Relaxed structures from a DFT study of an Al vacancy near the interface of Si3N4 on the polar faces of Al0.25Ga0.75N

They can include metastable forms and reference structures, such as a clean host or a free molecule. Learned potentials proposed many of the starting structures, and made any amorphous part.

A periodic cell (Al19Ga55H21N146Si50, charge +1, net moment 4 μB), relaxed in r2SCAN:
291
Lattice="11.4786 0 0 -0.4415 11.4701 0 -0.3003 -0.2072 23.7841" pbc="T T T"
H 7.286 10.312 0.015
N 9.916 1.099 0.245
N 0.031 6.674 0.526
N 9.165 4.412 0.672
N 6.955 1.994 0.777
N 3.824 2.73 0.836
N 6.085 5.035 0.762
N 2.129 8.887 0.824
N 10.559 9.678 0.796
N 4.3 11.09 0.773
N 0.755 3.663 0.854
N 8.293 7.37 0.913
N 5.24 8.053 0.898
N 3.103 5.804 1.026
N 7.465 10.419 1.002
N 1.626 0.414 1.184
Ga 8.721 2.505 1.191
Ga 10.127 7.855 1.317
Al 9.257 10.96 1.294
Ga 6.541 0.284 1.411
Ga 5.674 3.203 1.403
Ga 10.946 4.871 1.404
Ga 7.838 5.569 1.443
Ga 1.75 7.059 1.377
Al 0.812 10.122 1.422
Ga 3.39 0.937 1.464
Ga 2.504 4.045 1.463
Al 4.807 6.287 1.455
Ga 6.986 8.637 1.539
Ga 3.899 9.343 1.489
N 8.801 2.513 3.215
N 9.239 10.939 3.208
N 10.959 4.863 3.324
N 10.107 7.854 3.281
N 0.875 10.068 3.318
N 6.541 0.207 3.36
N 3.515 0.957 3.394
N 5.666 3.326 3.359
N 2.598 4.076 3.406
N 7.828 5.548 3.365
N 4.827 6.334 3.365
N 1.744 7.108 3.363
N 6.954 8.613 3.445
N 3.905 9.323 3.413
N 0.41 1.74 3.572
Ga 10.078 1.234 3.921
Ga 7.008 2.016 3.918
Ga 9.206 4.281 3.945
Al 3.054 5.835 3.942
Ga 10.547 9.656 3.93
Ga 1.736 0.414 3.953
Ga 3.912 2.764 4
Ga 0.822 3.573 3.962
Al 6.096 5.057 3.977
Ga -0.039 6.618 3.995
Ga 8.339 7.343 3.974
Al 5.225 8.086 4.013
Al 2.156 8.85 3.998
Ga 7.464 10.435 3.96
Ga 4.369 11.14 4.036
N 1.719 0.444 5.92
N 10.098 1.227 5.888
N 6.996 1.96 5.892
N 3.902 2.752 5.936
N 0.788 3.558 5.929
N 9.257 4.298 5.896
N 6.111 5.047 5.858
N 3.008 5.848 5.856
N -0.023 6.565 5.942
N 8.344 7.361 5.908
N 5.199 8.13 5.89
N 2.173 8.848 5.895
N 10.546 9.655 5.876
N 7.434 10.455 5.912
N 4.383 11.128 5.984
Al 6.561 0.214 6.529
Ga 0.395 1.739 6.545
Ga 8.767 2.501 6.512
Ga 5.68 3.26 6.534
Ga 2.58 4.054 6.535
Al 10.986 4.807 6.522
Ga 7.881 5.558 6.496
Ga 4.784 6.323 6.525
Al 1.728 7.095 6.501
Ga 10.119 7.877 6.533
Ga 6.986 8.645 6.502
Al 3.903 9.365 6.527
Ga 9.219 10.917 6.542
Ga 3.473 0.963 6.577
Ga 0.84 10.135 6.563
N 6.546 0.215 8.432
N 10.997 4.792 8.418
N 7.833 5.554 8.431
N 1.734 7.094 8.387
N 6.952 8.626 8.445
N 3.929 9.328 8.414
N 3.434 1.001 8.534
N 0.426 1.7 8.522
N 8.765 2.501 8.453
N 5.639 3.283 8.492
N 2.62 4.006 8.492
N 4.834 6.315 8.481
N 10.113 7.912 8.472
N 0.854 10.187 8.53
N 9.221 10.914 8.491
Ga 9.205 4.311 9.028
Ga -0.034 6.603 9.029
Ga 8.321 7.36 9.014
Al 5.23 8.091 9.031
Ga 10.097 1.236 9.107
Ga 6.989 1.996 9.091
Al 3.908 2.756 9.107
Ga 0.846 3.516 9.13
Al 6.115 5.032 9.051
Ga 3.028 5.814 9.095
Ga 2.162 8.855 9.118
Ga 7.436 10.408 9.082
Ga 4.32 11.132 9.068
Al 1.725 0.454 9.169
Ga 10.565 9.692 9.192
N 6.134 5 10.946
N 8.348 7.381 10.922
N 5.216 8.085 10.918
N 3.91 2.763 11.01
N 9.199 4.312 10.95
N 2.971 5.838 11.046
N -0.013 6.642 10.951
N 7.437 10.409 11.043
N 4.269 11.046 11.008
N 1.693 0.454 11.096
N 10.075 1.295 11.053
N 7.045 1.978 11.063
N 0.824 3.495 11.134
N 2.186 8.802 11.083
N 10.563 9.753 11.209
Ga 10.969 4.866 11.525
Ga 6.472 0.164 11.587
Al 8.792 2.578 11.576
Ga 5.68 3.228 11.627
Ga 7.868 5.62 11.58
Ga 4.792 6.272 11.554
Ga 10.102 7.9 11.601
Ga 6.989 8.596 11.561
Al 3.933 9.266 11.608
Ga 3.482 0.962 11.712
Al 0.357 1.706 11.655
Al 1.672 7.069 11.677
Ga 2.61 4.052 11.77
Ga 9.137 11.025 11.754
Ga 0.947 10.115 11.863
H 0.232 1.522 13.235
H 3.73 1.124 13.29
N 6.101 0.003 13.419
N 8.938 2.946 13.384
N 6.978 8.284 13.45
N 10.788 5.202 13.452
N 8.069 5.772 13.498
N 5.005 6.109 13.458
N 9.992 7.817 13.495
N 1.399 7.138 13.553
N 4.058 8.69 13.557
N 5.583 3.14 13.737
N 2.968 4.269 13.67
N 9.027 -0.005 13.799
N 1.574 9.821 13.81
H 6.559 3.387 13.943
H -0.023 4.534 13.869
Si 9.143 4.566 13.934
Si 8.394 7.417 14.007
Si 5.489 7.624 14.044
H 4.26 9.625 13.951
Si -0.217 6.839 14.117
Si 4.582 4.654 14.225
H 0.447 2.662 14.291
Si 2.385 8.339 14.317
H 9.329 10.971 14.348
Si 5.62 1.338 14.441
Si 6.965 11.178 14.482
Si 8.842 1.719 14.559
N 0.548 3.399 15.004
N 7.266 1.381 15.145
Si 2.157 3.92 15.138
Si 0.898 10.601 15.1
N 1.53 0.806 15.363
N 10.672 10.65 15.518
N 9.196 4.322 15.604
N 3.352 2.762 15.717
N 8.462 7.858 15.714
N 4.659 0.482 15.763
N 10.097 1.84 15.762
N 5.686 7.656 15.756
N 6.587 10.179 15.789
N -0.386 6.795 15.87
Si 10.61 3.462 16.029
N 4.719 4.842 15.953
N 2.806 8.045 16.008
Si -0.099 0.81 16.118
Si 3.023 1.182 16.13
H 9.034 5.118 16.207
N 1.95 5.269 16.252
Si 7.033 8.589 16.295
Si 9.801 7.587 16.749
Si 4.37 7.936 16.749
N 1.281 10.024 16.743
Si 4.546 3.357 16.847
Si 5.266 10.872 16.774
H 6.428 2.074 16.932
Si 0.493 5.76 17.009
Si 3.445 5.406 17.058
Si -0.37 10.2 17.14
N 4.239 9.586 17.379
N 11.073 4.214 17.469
Si 2.504 9.17 17.45
N 5.697 2.373 17.585
H 6.806 6.054 17.698
N -0.142 0.32 17.844
N 2.589 1.362 17.779
N 10.294 8.922 17.789
N 9.397 6.439 17.946
N 6.842 0.127 18.031
N 4.058 6.71 17.955
N 7.077 8.769 18.008
N 3.49 4.01 18.052
H 1.994 0.638 18.158
H 8.754 2.146 18.445
N 0.603 6.752 18.445
Si 7.925 5.999 18.653
Si 7.363 10.365 18.729
Si 2.669 2.736 18.794
Si 10.054 3.893 18.904
Si 5.904 1.28 19.015
N 9.631 2.211 18.957
Si 10.357 0.692 19.244
N 8.349 4.434 19.198
Si 10.565 6.518 19.231
N 2.104 8.856 19.187
N 8.971 10.681 19.348
Si 10.104 9.303 19.49
Si 6.495 8.128 19.57
Si 4.27 6.282 19.678
N 4.969 -0.066 19.814
N 1.308 3.034 19.836
Si 1.605 7.273 19.795
N 10.927 4.98 19.933
N 3.822 2.299 19.966
N 5.421 4.904 20.02
N 2.566 5.866 20.129
N 7.495 6.87 20.107
N 4.887 7.928 20.128
N 6.399 2.476 20.242
N 9.897 7.781 20.173
N 6.628 9.759 20.168
Si 7.105 4.05 20.294
N 2.131 0.33 20.365
N -0.037 9.899 20.448
Si 1.707 10.072 20.428
Si 1.121 4.657 20.479
Si 4.889 3.373 20.617
Si 3.765 0.743 20.65
Si 4.764 9.734 20.653
Si 1.118 1.61 20.914
N 10.973 0.954 20.959
H -0.399 10.716 20.954
Si 8.695 7.383 21.325
N 0.706 7.371 21.411
H 0.16 8.232 21.373
N 3.123 9.882 21.532
Si 7.232 10.081 21.766
N 8.318 0.326 21.933
N 7.342 4.328 22.033
H 7.494 0.899 22.157
N 0.78 4.821 22.183
N 9.545 6.039 22.214
N 8.206 8.764 22.178
N 4.065 0.946 22.331
Si 9.78 1.313 22.272
N 4.49 3.655 22.271
N 5.516 10.141 22.261
N 1.65 2.264 22.429
N 10.102 3.057 22.364
H 5.457 6.144 22.392
Si -0.158 6.24 22.501
Si 8.957 4.416 22.685
Si 5.761 4.754 22.792
Si 4.042 10.832 22.809
Si 3.408 2.413 22.901
Si 0.37 3.346 22.971
H 1.9 8.65 23.586
H 10.195 9.435 23.556
H 7.934 7.313 23.685
H 4.979 7.91 23.662

A periodic cell (Al19Ga55H21N146Si50, net moment 3 μB), relaxed in r2SCAN:
291
Lattice="11.4786 0 0 -0.4415 11.4701 0 -0.3003 -0.2072 23.7841" pbc="T T T"
H 7.263 10.296 0.021
N 9.92 1.094 0.256
N 0.036 6.66 0.536
N 1.865 0.181 0.639
N 9.171 4.407 0.678
N 6.958 1.988 0.787
N 3.824 2.72 0.842
N 6.091 5.028 0.772
N 2.14 8.863 0.841
N 10.561 9.679 0.827
N 4.319 11.072 0.778
N 0.768 3.629 0.866
N 8.302 7.365 0.923
N 5.247 8.038 0.91
N 3.118 5.799 0.965
N 7.458 10.406 1.006
Ga 8.721 2.502 1.19
Ga 10.139 7.848 1.325
Al 9.242 10.946 1.295
Ga 6.538 0.277 1.414
Ga 3.375 0.912 1.432
Ga 5.668 3.198 1.402
Ga 10.958 4.861 1.404
Ga 7.837 5.564 1.447
Ga 1.793 7.02 1.366
Al 0.837 10.122 1.415
Ga 2.538 4.09 1.453
Al 4.77 6.269 1.455
Ga 6.983 8.621 1.545
Ga 3.906 9.326 1.49
N 8.801 2.513 3.219
N 9.233 10.941 3.212
N 10.962 4.859 3.327
N 10.106 7.852 3.29
N 0.867 10.083 3.316
N 6.536 0.208 3.365
N 3.499 0.957 3.373
N 5.665 3.325 3.363
N 2.596 4.069 3.413
N 7.831 5.545 3.371
N 4.838 6.336 3.378
N 1.737 7.114 3.374
N 3.903 9.322 3.419
N 6.955 8.613 3.453
N 0.41 1.74 3.566
Ga 10.07 1.235 3.924
Ga 7.004 2.017 3.917
Ga 9.209 4.283 3.946
Al 3.055 5.837 3.919
Ga 10.547 9.655 3.927
Ga 1.746 0.405 3.965
Ga 3.905 2.763 3.99
Ga 0.831 3.577 3.966
Al 6.094 5.06 3.977
Ga -0.031 6.619 3.994
Ga 8.339 7.341 3.976
Al 5.224 8.081 4.016
Al 2.147 8.85 3.993
Ga 7.458 10.434 3.962
Ga 4.359 11.142 4.026
N 1.713 0.451 5.923
N 10.099 1.229 5.89
N 6.997 1.96 5.894
N 3.902 2.75 5.934
N 0.786 3.559 5.934
N 9.257 4.299 5.9
N 6.113 5.046 5.862
N 3.008 5.85 5.851
N -0.026 6.566 5.947
N 8.342 7.362 5.913
N 5.198 8.135 5.895
N 2.169 8.855 5.895
N 10.543 9.657 5.878
N 7.432 10.457 5.915
N 4.378 11.133 5.98
Al 6.557 0.216 6.527
Ga 8.765 2.504 6.513
Ga 5.678 3.261 6.532
Ga 2.582 4.059 6.528
Al 10.985 4.81 6.525
Ga 7.88 5.559 6.498
Ga 4.781 6.324 6.52
Al 1.728 7.097 6.493
Ga 10.118 7.877 6.533
Ga 6.984 8.646 6.504
Al 3.9 9.37 6.524
Ga 9.217 10.917 6.543
Ga 3.474 0.968 6.578
Ga 0.392 1.746 6.553
Ga 0.837 10.136 6.564
N 6.543 0.218 8.431
N 10.996 4.795 8.421
N 7.833 5.556 8.433
N 1.733 7.099 8.383
N 6.951 8.629 8.448
N 3.927 9.333 8.413
N 3.432 1.004 8.535
N 0.424 1.703 8.526
N 8.764 2.504 8.455
N 5.639 3.286 8.491
N 2.62 4.01 8.489
N 4.834 6.319 8.479
N 10.112 7.915 8.475
N 0.852 10.191 8.531
N 9.219 10.917 8.494
Ga 9.205 4.315 9.031
Ga -0.033 6.607 9.029
Ga 8.32 7.362 9.016
Al 5.228 8.094 9.03
Ga 10.095 1.238 9.111
Ga 6.986 2 9.093
Al 3.907 2.761 9.108
Ga 0.848 3.52 9.133
Al 6.114 5.035 9.051
Ga 3.027 5.818 9.093
Ga 2.162 8.858 9.118
Ga 7.434 10.411 9.085
Ga 4.318 11.135 9.07
Al 1.724 0.456 9.172
Ga 10.563 9.695 9.196
N 6.133 5.003 10.945
N 8.348 7.384 10.924
N 5.215 8.09 10.917
N 3.908 2.768 11.007
N 9.198 4.316 10.953
N 2.969 5.845 11.04
N -0.013 6.645 10.951
N 7.435 10.414 11.046
N 4.268 11.051 11.009
N 1.692 0.457 11.096
N 10.073 1.298 11.055
N 7.044 1.983 11.064
N 0.822 3.498 11.133
N 2.185 8.808 11.083
N 10.562 9.758 11.213
Ga 10.971 4.869 11.529
Ga 6.469 0.17 11.593
Al 8.79 2.581 11.579
Ga 5.675 3.232 11.635
Ga 7.865 5.623 11.584
Ga 4.788 6.275 11.558
Ga 10.102 7.903 11.605
Ga 6.987 8.599 11.565
Al 3.933 9.27 11.611
Ga 3.48 0.971 11.714
Al 0.356 1.709 11.656
Al 1.673 7.073 11.68
Ga 2.608 4.061 11.785
Ga 9.134 11.029 11.76
Ga 0.949 10.119 11.871
H 0.229 1.511 13.233
H 3.722 1.127 13.292
N 6.095 0.012 13.424
N 8.943 2.948 13.385
N 10.794 5.204 13.455
N 8.075 5.774 13.499
N 5.01 6.113 13.455
N 9.993 7.821 13.498
N 6.981 8.286 13.451
N 1.395 7.153 13.55
N 4.06 8.696 13.558
N 5.578 3.146 13.729
N 2.953 4.281 13.659
N 9.022 -0.001 13.802
N 1.579 9.833 13.813
H 6.55 3.398 13.946
H -0.016 4.537 13.874
Si 9.148 4.569 13.936
Si 8.396 7.419 14.008
Si 5.49 7.622 14.045
H 4.262 9.63 13.953
Si -0.213 6.844 14.119
Si 4.556 4.661 14.214
H 0.445 2.655 14.293
Si 2.384 8.345 14.318
H 9.323 10.975 14.353
Si 5.606 1.348 14.451
Si 6.958 11.187 14.487
Si 8.839 1.725 14.565
N 0.552 3.392 15.003
N 7.262 1.389 15.147
Si 2.173 3.904 15.121
Si 0.899 10.606 15.105
N 1.528 0.808 15.371
N 10.672 10.65 15.522
N 9.201 4.322 15.604
N 3.37 2.744 15.709
N 8.463 7.86 15.715
N 4.658 0.469 15.771
N 10.096 1.839 15.765
N 5.687 7.659 15.756
N 6.588 10.181 15.791
N 4.708 4.843 15.945
N -0.385 6.796 15.871
Si 10.617 3.461 16.027
N 2.805 8.048 16.007
Si -0.098 0.81 16.125
Si 3.022 1.183 16.143
H 9.041 5.115 16.21
N 1.947 5.258 16.247
Si 7.034 8.592 16.296
Si 4.368 7.932 16.75
N 1.282 10.023 16.747
Si 4.538 3.352 16.841
Si 9.803 7.587 16.752
Si 5.265 10.868 16.779
H 6.427 2.077 16.933
Si 0.498 5.756 17.009
Si 3.44 5.4 17.054
Si -0.369 10.2 17.144
N 4.241 9.579 17.386
N 11.072 4.213 17.468
Si 2.504 9.168 17.456
N 5.697 2.376 17.585
H 6.807 6.054 17.698
N -0.146 0.319 17.848
N 2.589 1.358 17.79
N 10.294 8.923 17.793
N 9.396 6.439 17.947
N 6.844 0.127 18.034
N 4.053 6.706 17.954
N 7.08 8.771 18.009
N 3.491 4.011 18.055
H 2.036 0.62 18.198
N 0.604 6.751 18.445
H 8.754 2.143 18.452
Si 7.925 5.997 18.654
Si 7.365 10.366 18.733
Si 2.67 2.739 18.795
Si 10.055 3.893 18.905
Si 5.903 1.284 19.013
N 9.632 2.21 18.962
N 8.348 4.432 19.197
Si 10.567 6.516 19.232
N 2.101 8.856 19.193
Si 10.361 0.693 19.253
N 8.972 10.682 19.356
Si 10.106 9.304 19.496
Si 6.495 8.127 19.57
Si 4.267 6.277 19.678
N 4.97 -0.065 19.812
N 1.301 3.034 19.826
Si 1.603 7.271 19.8
N 10.923 4.979 19.933
N 3.822 2.301 19.97
N 5.423 4.902 20.022
N 2.564 5.865 20.133
N 7.495 6.869 20.107
N 4.888 7.926 20.125
N 6.403 2.474 20.242
N 9.896 7.78 20.173
N 6.631 9.758 20.169
Si 7.106 4.049 20.298
N 2.136 0.328 20.371
Si 1.708 10.072 20.44
Si 1.115 4.651 20.486
N -0.036 9.899 20.453
Si 4.892 3.371 20.623
Si 3.77 0.746 20.656
Si 4.764 9.735 20.654
Si 1.127 1.612 20.918
N 10.98 0.955 20.963
H -0.397 10.71 20.971
Si 8.695 7.379 21.328
N 0.702 7.369 21.414
H 0.158 8.232 21.377
N 3.128 9.878 21.532
Si 7.229 10.074 21.771
N 8.326 0.319 21.949
N 7.347 4.324 22.037
H 7.506 0.892 22.185
N 0.764 4.821 22.186
N 9.543 6.039 22.219
N 8.201 8.757 22.181
N 4.081 0.948 22.331
Si 9.793 1.308 22.283
N 4.503 3.648 22.276
N 5.517 10.141 22.26
N 1.671 2.303 22.403
N 10.107 3.052 22.372
H 5.472 6.142 22.398
Si -0.159 6.239 22.51
Si 8.96 4.412 22.688
Si 5.762 4.751 22.802
Si 4.036 10.829 22.813
Si 3.409 2.412 22.905
Si 0.383 3.343 22.971
H 1.905 8.647 23.603
H 10.237 9.459 23.586
H 7.943 7.307 23.695
H 4.976 7.886 23.674

A periodic cell (Al19Ga55H21N146Si50, charge +3), relaxed in r2SCAN:
291
Lattice="11.4786 0 0 -0.4415 11.4701 0 -0.3003 -0.2072 23.7841" pbc="T T T"
H 7.447 10.325 0.027
N 0.029 6.675 0.529
N 9.143 4.47 0.668
N 6.927 2.014 0.762
N 3.764 2.724 0.824
N 0.713 3.626 0.816
N 6.054 5.053 0.761
N 2.1 8.956 0.803
N 10.514 9.681 0.813
N 4.226 11.132 0.78
N 3.09 5.838 0.93
N 8.269 7.428 0.898
N 5.215 8.087 0.895
N 7.49 10.484 1.025
N 1.361 0.529 1.296
Ga 10.122 7.808 1.324
Ga 6.509 0.303 1.427
Ga 8.469 2.796 1.38
Ga 5.596 3.237 1.393
Ga 2.482 4.133 1.399
Ga 10.954 4.882 1.381
Ga 7.784 5.65 1.431
Al 4.737 6.3 1.446
Ga 1.773 7.06 1.358
Al 0.759 10.074 1.436
Ga 3.348 0.984 1.531
Ga 6.94 8.661 1.545
Ga 3.877 9.362 1.497
Al 9.23 10.745 1.584
N 0.325 0.926 1.937
N 0.399 1.535 3.16
N 8.78 2.519 3.261
N 5.648 3.315 3.347
N 10.951 4.825 3.303
N 7.816 5.548 3.349
N 10.098 7.832 3.283
N 0.874 10.048 3.319
N 6.529 0.2 3.365
N 3.505 0.941 3.427
N 2.578 4.046 3.363
N 4.817 6.327 3.361
N 1.725 7.102 3.354
N 6.932 8.61 3.445
N 3.891 9.317 3.415
N 9.205 10.881 3.383
Ga 0.832 3.578 3.93
Al 3.04 5.823 3.917
Ga 10.051 1.22 3.97
Ga 6.953 2.001 3.977
Ga 3.895 2.77 4.019
Ga 9.198 4.315 3.983
Al 6.077 5.058 3.978
Ga -0.034 6.596 4.001
Ga 8.319 7.341 3.992
Al 5.205 8.063 4.026
Al 2.153 8.816 4.015
Ga 10.571 9.592 4.02
Ga 7.4 10.403 4.048
Ga 1.797 0.335 4.066
Ga 4.367 11.117 4.066
N 2.99 5.824 5.835
N 10.101 1.221 5.884
N 6.981 1.944 5.914
N 3.891 2.737 5.937
N 0.764 3.502 5.864
N 9.242 4.289 5.904
N 6.102 5.031 5.852
N -0.033 6.537 5.936
N 8.332 7.351 5.912
N 5.186 8.117 5.894
N 2.163 8.836 5.902
N 10.549 9.627 5.927
N 1.697 0.432 5.95
N 7.409 10.441 5.962
N 4.368 11.116 5.997
Ga 8.754 2.493 6.537
Ga 2.565 4.038 6.535
Al 10.979 4.78 6.524
Ga 7.861 5.551 6.518
Ga 4.765 6.305 6.532
Al 1.72 7.073 6.508
Ga 6.966 8.619 6.542
Al 6.54 0.201 6.578
Ga 3.473 0.958 6.615
Ga 0.38 1.725 6.594
Ga 5.665 3.259 6.561
Ga 10.108 7.84 6.569
Al 3.894 9.347 6.551
Ga 0.839 10.103 6.622
Ga 9.209 10.898 6.571
N 10.997 4.768 8.407
N 7.826 5.54 8.437
N 1.725 7.079 8.385
N 3.921 9.315 8.425
N 6.531 0.204 8.458
N 3.422 0.989 8.549
N 0.417 1.685 8.536
N 8.756 2.486 8.459
N 5.627 3.273 8.499
N 2.603 3.989 8.48
N 4.824 6.301 8.477
N 10.107 7.89 8.49
N 6.945 8.607 8.464
N 9.214 10.901 8.502
N 0.851 10.173 8.559
Ga 9.202 4.3 9.04
Ga -0.036 6.581 9.046
Ga 8.314 7.343 9.042
Ga 10.085 1.221 9.134
Ga 6.976 1.987 9.117
Al 3.896 2.748 9.128
Al 6.106 5.022 9.068
Ga 3.019 5.798 9.104
Al 5.22 8.075 9.051
Ga 2.161 8.831 9.143
Ga 7.426 10.393 9.105
Ga 4.307 11.115 9.098
Al 1.718 0.441 9.205
Ga 0.84 3.504 9.157
Ga 10.556 9.674 9.222
N 6.13 4.99 10.95
N 8.347 7.369 10.94
N 5.213 8.076 10.928
N 3.9 2.756 11.017
N 9.195 4.303 10.952
N 2.967 5.824 11.041
N -0.014 6.624 10.96
N 4.256 11.036 11.024
N 1.686 0.447 11.123
N 10.068 1.284 11.064
N 7.035 1.969 11.072
N 0.817 3.482 11.14
N 2.185 8.784 11.092
N 7.431 10.398 11.051
N 10.558 9.741 11.222
Ga 10.964 4.851 11.54
Ga 6.464 0.152 11.597
Al 8.782 2.571 11.582
Ga 5.669 3.223 11.647
Ga 7.859 5.608 11.595
Ga 4.785 6.261 11.564
Ga 10.103 7.885 11.619
Ga 6.985 8.585 11.578
Al 3.931 9.253 11.63
Ga 3.48 0.961 11.733
Al 0.346 1.7 11.677
Al 1.673 7.049 11.69
Ga 2.601 4.047 11.799
Ga 9.126 11.013 11.771
Ga 0.949 10.097 11.873
H 3.767 1.136 13.311
H 0.194 1.536 13.255
N 6.082 -0.021 13.42
N 8.926 2.945 13.381
N 10.795 5.178 13.465
N 8.075 5.764 13.505
N 5.01 6.101 13.453
N 10.006 7.8 13.511
N 6.989 8.278 13.463
N 1.403 7.126 13.563
N 4.072 8.673 13.567
N 5.57 3.14 13.726
N 2.937 4.277 13.671
N 9.011 -0.013 13.787
N 1.618 9.808 13.791
H 6.541 3.392 13.948
H -0.016 4.515 13.882
Si 9.14 4.556 13.942
Si 8.403 7.405 14.011
Si 5.499 7.605 14.048
H 4.269 9.61 13.958
Si -0.204 6.815 14.123
Si 4.55 4.654 14.21
H 0.427 2.68 14.301
Si 2.401 8.318 14.315
H 9.316 10.964 14.331
Si 5.591 1.331 14.426
Si 8.814 1.713 14.543
Si 6.95 11.169 14.476
N 7.245 1.374 15.129
N 0.548 3.373 15.056
Si 2.173 3.893 15.139
Si 0.946 10.601 15.066
N 1.568 0.807 15.309
N 10.707 10.648 15.442
N 9.189 4.315 15.614
N 10.072 1.822 15.741
N 3.387 2.751 15.718
N 8.472 7.847 15.72
N 4.662 0.466 15.767
N 5.695 7.648 15.762
N 6.598 10.175 15.795
N 4.715 4.857 15.939
N -0.383 6.752 15.882
Si -0.07 0.826 15.995
Si 10.584 3.436 16.041
N 2.81 8.038 16.017
Si 3.042 1.184 16.124
H 9.02 5.112 16.211
N 1.947 5.229 16.288
Si 7.041 8.584 16.287
Si 9.817 7.577 16.741
N 1.297 10.048 16.732
Si 4.569 3.364 16.827
Si 4.381 7.938 16.752
Si 5.273 10.871 16.765
H 6.447 2.068 16.907
Si 0.498 5.733 17.023
Si 3.46 5.407 17.058
Si -0.367 10.212 17.066
Si 2.514 9.175 17.434
N 4.25 9.586 17.385
N 11.022 4.124 17.525
N 5.732 2.387 17.57
N -0.147 0.371 17.727
H 6.81 6.062 17.719
N 2.594 1.367 17.768
N 10.326 8.933 17.759
N 6.867 0.14 18.023
N 9.414 6.443 17.959
N 4.069 6.715 17.965
N 7.094 8.768 18.006
N 3.545 4.025 18.064
H 2.08 0.615 18.196
N 0.612 6.736 18.454
Si 7.939 6.029 18.66
Si 7.383 10.368 18.698
Si 2.71 2.751 18.76
Si 5.922 1.304 18.993
H 8.563 2.157 18.961
Si 10.032 3.931 18.963
Si 10.428 0.63 19.118
N 8.346 4.452 19.224
Si 10.578 6.525 19.239
N 2.119 8.853 19.183
N 9.009 10.673 19.311
N 9.498 2.156 19.376
Si 10.149 9.303 19.461
Si 6.514 8.148 19.569
Si 4.274 6.313 19.679
N 5.02 -0.057 19.816
N 1.37 3.071 19.823
Si 1.616 7.279 19.792
N 3.856 2.293 19.942
N 5.418 4.933 20.049
N 10.933 4.994 19.96
N 2.578 5.882 20.146
N 7.512 6.893 20.125
N 4.911 7.957 20.138
N 6.42 2.513 20.238
N 9.918 7.799 20.17
N 6.67 9.783 20.163
N 2.191 0.321 20.334
Si 7.061 4.119 20.297
N -0.001 9.905 20.433
Si 1.747 10.069 20.415
Si 1.158 4.676 20.475
Si 3.812 0.747 20.634
Si 4.889 3.381 20.613
Si 4.814 9.763 20.656
N 11.091 0.965 20.753
Si 1.196 1.62 20.838
H -0.372 10.699 20.961
Si 8.712 7.437 21.325
Si 9.635 1.641 21.36
N 0.714 7.373 21.423
H 0.167 8.234 21.384
N 3.169 9.891 21.539
Si 7.298 10.178 21.727
N 8.441 0.442 21.885
N 7.299 4.381 22.042
N 0.761 4.801 22.176
N 9.535 6.068 22.225
N 8.259 8.844 22.18
N 4.073 0.966 22.322
H 7.667 0.972 22.305
N 10.018 3.044 22.302
N 4.464 3.664 22.267
N 5.579 10.223 22.277
N 1.633 2.236 22.402
H 5.396 6.188 22.406
Si -0.154 6.235 22.488
Si 8.907 4.459 22.662
Si 5.705 4.795 22.781
Si 4.061 10.86 22.796
Si 3.385 2.416 22.875
Si 0.352 3.318 22.928
H 1.885 8.697 23.566
H 10.041 9.453 23.581
H 7.918 7.379 23.669
H 4.945 7.927 23.657
